{"compound": "monoclinic Cd6SeTe5", "space_group": "Cm, no. 8", "method": "Stillinger-Weber (force field)", "bulk modulus B_0 [GPa]": 44}